First-principles data

TaPtCu intermetallic in P-6m2
functional: r2SCAN
average Bader volume of Ta: 13.4 Å^3
average Bader volume of Pt: 18.8 Å^3
average Bader volume of Cu: 12.1 Å^3

SrNi2Sn intermetallic in P6_3/mmc
functional: r2SCAN
average Bader volume of Sr: 20.9 Å^3
average Bader volume of Ni: 18.9 Å^3
average Bader volume of Sn: 27.6 Å^3

SrLa2YRu in P4/mmm
functional: r2SCAN
average Bader volume of Sr: 28.8 Å^3
average Bader volume of La: 36.3 Å^3
average Bader volume of Y: 36.9 Å^3
average Bader volume of Ru: 40.0 Å^3

CsBiZnTe3 (cesium bismuth zinc telluride) in Cmcm
functional: r2SCAN+rVV10
average Bader volume of Cs: 39.3 Å^3
average Bader volume of Bi: 25.4 Å^3
average Bader volume of Zn: 16.9 Å^3
average Bader volume of Te: 45.5 Å^3

AgC2O6Sr in C2/c
functional: r2SCAN
average Bader volume of Ag: 18.6 Å^3
average Bader volume of Sr: 17.0 Å^3
average Bader volume of C: 3.3 Å^3
average Bader volume of O: 15.5 Å^3

U2RhIn8 in P4/mmm
functional: r2SCAN
average Bader volume of U: 23.8 Å^3
average Bader volume of Rh: 21.3 Å^3
average Bader volume of In: 24.1 Å^3

TiCo4Rh intermetallic in F-43m
functional: r2SCAN
average Bader volume of Ti: 9.6 Å^3
average Bader volume of Co: 11.5 Å^3
average Bader volume of Rh: 17.2 Å^3

La8AsP3Te4 in R-3m
functional: r2SCAN+rVV10
average Bader volume of La: 23.6 Å^3
average Bader volume of As: 35.1 Å^3
average Bader volume of P: 33.4 Å^3
average Bader volume of Te: 42.1 Å^3